[PBE] B2 CaTl, V_Tl^{×}, Tl-rich environment, 32 atoms per supercell (remark: doubtful): formation energy = 1.07 eV
[LDA] GeO8SiZr2 [I-4], V_O^{×} (next to 1 Si), 24-atom host supercell, chemical potentials taken from the elemental phases (remark: doubtful: it includes the strain energy of another functional's geometry): formation energy = 6.48 eV
[MACE-MPA-0+D3(BJ) (machine-learned potential)] zirconium pentatelluride (ZrTe5) [Cmcm], Zr_i^{×}, Te-rich environment, 36 atoms per supercell: formation energy = 2.51 eV
[MACE-MPA-0 (machine-learned potential)] HfO4Sn [Cmmm], V_O^{×} (next to 1 Hf and 2 Sn), 24-atom host supercell, chemical potentials taken from the elemental phases: formation energy = 4.61 eV
[MACE-MPA-0 (machine-learned potential)] cubic barium tin oxide [Pm-3m], V_Ba^{×}, 35-atom host supercell, chemical potentials taken from the elemental phases: formation energy = 7.99 eV
[PBE] CrFeO3 [R-3], neutral Fe-on-Cr antisite, 40-atom cell, from the pure elements (remark: doubtful: the cell isn't fully relaxed): formation energy = 2.15 eV
[PBEsol+D3(BJ)] aluminium chloride (AlCl3) [C2/m], V_Cl^{×} (site 1 of 2), -1.5% biaxial (001) strain, 32-atom supercell, Al-rich conditions (remark: doubtful: it includes the strain energy of another functional's geometry): formation energy = 2.02 eV
[SCAN] InAl2AsSb2 [I-4m2], neutral In interstitial, 30-atom cell, from the pure elements (remark: doubtful: it includes the strain energy of another functional's geometry): formation energy = 2.66 eV
[PBEsol] In2N5Sc2Y [R3m], Y_In^{×} (site 1 of 2), 30-atom host supercell, chemical potentials taken from the elemental phases (remark: doubtful: it includes the strain energy of another functional's geometry): formation energy = -3.93 eV
[MACE-MPA-0 (machine-learned potential)] MgO5Zn4 [Cm], V_Zn^{×} (site 3 of 4), 30-atom host supercell, chemical potentials taken from the elemental phases: formation energy = 4.48 eV
[PBE] MgO2Zn [P-4m2], V_Mg^{×}, 64-atom host supercell, chemical potentials taken from the elemental phases: formation energy = 8.12 eV
[PET-OMat-S (machine-learned potential)] GaAl2BN4 [Pm], neutral B vacancy, 32-atom cell, from the pure elements (remark: doubtful: it includes the strain energy of another functional's geometry): formation energy = 4.18 eV
[SCAN] C3GeSi4 [P-43m], Ge_Si^{×}, 32-atom host supercell, chemical potentials taken from the elemental phases (remark: doubtful: it includes the strain energy of another functional's geometry): formation energy = 0.86 eV
[PET-OMat-S (machine-learned potential)] silicon-II, Si_i^{×}, 32-atom host supercell, chemical potentials taken from the elemental phases: formation energy = 1.46 eV
[PBE] GaInO6Sc2 [R3], Sc_i^{×}, 40-atom host supercell, chemical potentials taken from the elemental phases (remark: doubtful: it includes the strain energy of another functional's geometry): formation energy = 1.93 eV
[PBE] PbZn [Pm-3m], V_Zn^{×}, Pb-rich environment, 32 atoms per supercell: formation energy = -0.13 eV
[PET-OMAD-S (machine-learned potential)] 6H-silicon carbide [P63mc], Si_C^{×} (site 1 of 3), C-rich environment, 48 atoms per supercell: formation energy = 4.86 eV
[LDA] Mg2SSe [R3m], H_i^{×}, 32-atom host supercell, chemical potentials taken from the elemental phases (remark: doubtful: it includes the strain energy of another functional's geometry): formation energy = 1.86 eV
[AM05] Al6NbTa [Cmmm], Nb_Ta^{×}, 32-atom host supercell, chemical potentials taken from the elemental phases (remark: doubtful: it includes the strain energy of another functional's geometry): formation energy = -0.40 eV
[PET-MAD-S 1.6 (machine-learned potential)] WTaS3Se [P3m1], neutral S-on-Ta antisite (next to 6 S), 36-atom cell, from the pure elements (remark: doubtful: it includes the strain energy of another functional's geometry): formation energy = 5.90 eV
[LDA] MoNbS8W2 [P-6m2], V_S^{×} (site 3 of 4), 36-atom host supercell, chemical potentials taken from the elemental phases (remark: doubtful: it includes the strain energy of another functional's geometry): formation energy = 4.22 eV
[PBEsol] Sn3Ge3N8 [R-3m], neutral Sn-on-Ge antisite, 28-atom cell, from the pure elements: formation energy = 0.64 eV
[r²SCAN] Cd2STe [R3m], Te_S^{×}, 28-atom host supercell, chemical potentials taken from the elemental phases (remark: doubtful: it includes the strain energy of another functional's geometry): formation energy = 0.53 eV
[PBE+D3] Cd2Zn3S4Se [R3m], neutral Zn vacancy (next to 4 S), 40-atom cell, from the pure elements (remark: doubtful: it includes the strain energy of another functional's geometry): formation energy = 4.08 eV
[BLYP] rock-salt cadmium sulphide, V_Cd^{×}, Cd-rich environment, 32 atoms per supercell (remark: doubtful: it includes the strain energy of another functional's geometry): formation energy = 2.18 eV
[PBE] Ag2Si2Sr [I4/mmm], Si_i^{×}, 25-atom host supercell, chemical potentials taken from the elemental phases (remark: doubtful: it includes the strain energy of another functional's geometry): formation energy = 3.02 eV
[PBEsol] Ge4Si3Sn [I212121], V_Si^{×} (site 1 of 3), 32-atom host supercell, chemical potentials taken from the elemental phases: formation energy = 2.30 eV
[r²SCAN] AgAl2NiRu [I4mm], Al_Ag^{×}, 25-atom host supercell, chemical potentials taken from the elemental phases (remark: doubtful: it includes the strain energy of another functional's geometry): formation energy = -1.88 eV
[r2SCAN+D3(BJ)] NbMo3S4Se4 [Pm], neutral S vacancy (site 1 of 4), 24-atom cell, from the pure elements: formation energy = 3.07 eV
[PET-OMat-S (machine-learned potential)] AuGe4K3 [Pmmn], Au_Ge^{×} (site 2 of 2), 32-atom host supercell, chemical potentials taken from the elemental phases: formation energy = 0.84 eV
[SevenNet-l3i5 (machine-learned potential)] AuCu2I3 [P3m1], V_Cu^{×} (site 2 of 4), 36-atom host supercell, chemical potentials taken from the elemental phases: formation energy = -0.29 eV
[PET-OMat-S (machine-learned potential)] CoLiSc2 [Fm-3m], Sc_Li^{×}, 32-atom host supercell, chemical potentials taken from the elemental phases: formation energy = 0.90 eV